Computed values

2-atom Ti cluster on the Cu(111) surface, most stable configuration found, no reaction with the surface by r²SCAN+rVV10 (remark: this method missed its lab check) => Eb/n relative to isolated adatoms (positive = attractive) 0.14 eV, detachment energy of one atom to an isolated adatom 0.27 eV, formation energy per atom with respect to bulk metal 1.34 eV, Eb = (E_slab + n E_atom − E_cluster/slab)/n 3.54 eV
Pt(MeCp)Me3 adsorbed on fluorinated monoclinic HfO2(001), with 7.6 bridging F per nm², adsorbed as the whole molecule, 0.95 per square nanometre by r²SCAN+rVV10 (remark: one of several forms of this termination; the surface is metastable, as it has a lower form) => q_ads (Bader, net) 0.11 e, E_vac(after adsorption) − E_vac(before adsorption) -0.63 eV
a-SiO2 surface at a coverage of 4.1 OH/nm², band of the umbrella of CH3 bonded to Si (2 modes per cell) at the reacting site after the step O-H* + O-SiMe2(NMe2)* → (O)2SiMe2* + HNMe2 (earlier: SiMe2(NMe2)2 binds at O-H and loses NMe2 as HNMe2), 1.5 nm² per periodic cell by GGA-PBEsol (remark: not checked against measurements; one small patch, and a learned potential made the glass; the product may have lower forms) => IR intensity per cell with the field normal to the surface 35 km/mol
amorphous InGaZnO4, Ga atom (bonded to 5 O; 3.83 Å from the defect) at interstitial H (charge +1; as a hydroxyl; nearest metals In at 2.3 Å, Ga at 2.4 Å, In at 2.5 Å, Ga at 2.6 Å and Ga at 2.9 Å) by r²SCAN (remark: not checked against measurements; a learned potential made the glass; without the cell's charged background, about 0.2 eV higher per unit of positive charge; with the core hole its sign may differ) => Ga 1s XPS binding energy shift (initial-state approximation) referenced to the mean of all Ga sites in the defect-free film -0.08 eV, initial-state ΔBE(Ga 1s) vs. the same atom without the defect 0.01 eV
reaction ScCp2Cl* → Sc(cyclo[CCHCHCHCH])CpCl* + H* on Al/Sc-terminated Al3Sc(111) by harmonic transition-state theory on rev-vdW-DF2 (remark: this method missed its lab check on barriers) => log10 of the forward rate constant in s⁻¹ at 200 °C 7.9, log10 of the forward rate constant in s⁻¹ at 300 °C 8.7, log10 of the forward rate constant in s⁻¹ at 400 °C 9.3, common logarithm of the rate constant of the back reaction in s⁻¹ per site, at 300 °C and unit coverages -0.1, log10 of the reaction probability per gas-surface collision at 300 °C 0.0
C54 TiSi2(001) with 8.3 C atoms per nm², deposited at random and annealed, mean of 2 samples, 157 Å² surface cell, with a the shortest axis and c the longest by r²SCAN (remark: not checked against measurements; the bare face reconstructs in this cell) => k∥-conserving fraction of electron reflection 0.27, fraction of electron reflection that is interband 0.56
the gas-phase dissociative electron attachment e⁻ + SF2Cl → SFCl + F⁻ by ωB97M-V//ωB97X-D3(BJ) (remark: not checked against measurements) => reaction threshold energy from thermochemistry at 0 K -1.24 eV
NbBr4 adsorbed on Si-terminated NbSi2(10-12) by RPBE//rev-vdW-DF2 (remark: the same calculation in rev-vdW-DF2 missed its lab check on binding energies) => harmonic-oscillator adsorption free energy at 10 Pa, 200 °C -0.15 eV, harmonic-oscillator adsorption free energy at 10 Pa, 300 °C 0.15 eV, harmonic-oscillator adsorption free energy at 10 Pa, 400 °C 0.44 eV
ligand-exchange pathway from ZrCl4 + Al(CH3)3 to Zr(CH3)Cl3 + Al(CH3)2Cl in the gas phase by collision-limit rate theory on ωB97M-V//ωB97X-D3(BJ) (remark: not checked against measurements; no saddle was found, and the real rate may be far lower; a second search found a slower path, over a saddle) => log10 of the upper-bound bimolecular rate constant in cm³/(molecule·s) at 100 °C (high-pressure limit) -10.0, log10 of the upper-bound bimolecular rate constant in cm³/(molecule·s) at 200 °C (high-pressure limit) -9.8, log10 of the upper-bound bimolecular rate constant in cm³/(molecule·s) at 300 °C (high-pressure limit) -9.6, log10 of the upper-bound bimolecular rate constant in cm³/(molecule·s) at 400 °C (high-pressure limit) -9.5
Ru(0001) (clean surface), ordered monolayer of the sulfonic acid C4H10O3S (R-SO3H → RSO3* + ½ H2, R = butyl), areal density 3.17 nm⁻², 1-molecule supercell by r²SCAN+rVV10 on rev-vdW-DF2 geometries (remark: this kind of calculation missed its lab check; such changes were mostly too negative) => work function change upon coating -2.40 eV
YAl3N4 (space group Cm), P on Y's site, an ordered alloy by HSE => shortest P–N separation, defect charge +2 1.66 Å, off-center displacement of P (charge state +2) 0.04 Å, shortest P–N separation, defect charge 0 1.67 Å, off-center displacement of P (charge state 0) 1.02 Å
reaction Mo((CH3)3CN)2(N(CH3)2)* → Mo((CH3)3CN)(N(CH3)2)* + (CH3)3CN* on Mo(110) by r²SCAN+rVV10//rev-vdW-DF2 (remark: the same calculation in rev-vdW-DF2 missed its lab check; the saddle has no imaginary mode on a rigid slab) => forward barrier Ea,fwd, referenced to the adsorbed reactant 0.42 eV
Me-amd* + SiCl* formation from SiClN(C(CH3)(NCH3))(CH3)* on (111)-oriented, Si-terminated NiSi2, Me-amd: N,N'-dimethylacetamidinate by rev-vdW-DF2 => length of the breaking N-Si bond in the transition state 2.72 Å, modulus of the imaginary harmonic frequency of the transition structure on a rigid slab 106 cm-1, q_Bader(ads) at the TS -0.68 e, zero-point energy contribution to the forward activation barrier -0.05 eV
the first transition state in the aqueous cleavage of the Si-O bond of Si(OH)2F-OSiH3 (a cluster model of SiO2) by water (helped by NH3), 3 further explicit waters, etchant at 1 mol/L, associative path; at this point: Si-O forms and H transfer by B3LYP-D4/C-PCM => Si–O(leaving group) distance 1.635 Å, abs(ν_imag) 139 cm-1, r(Si–O, forming) 2.233 Å, angle θ between the incipient bond and the bond to the leaving group (LG) 81 deg
aqueous cleavage of the Si-O bond of SiF3-OSO2OH (a cluster model of SiO2 in sulfuric acid) by F⁻, plus 3 explicit H2O, etchant conc. 1 M, proceeding associatively by ωB97M-V/SMD//B3LYP-D4 (remark: this method missed its lab check) => ΔG_TS4 relative to the sum of the isolated reactants (Si-O scission, T = 25 °C) -108.8 kJ mol⁻¹, ΔG of the product complex vs. separated reactants (25 °C) -143.5 kJ mol⁻¹
amorphous gallium-zinc oxide (5:1 Ga:Zn), Ga atom (bonded to 5 O at 1.77 to 2.15 Å), sample 1, generated by quenching, no defect introduced by r²SCAN with semicore states (remark: such values missed their lab check; a learned potential made the glass) => ⁷¹Ga QCC (C_Q) 21.5 MHz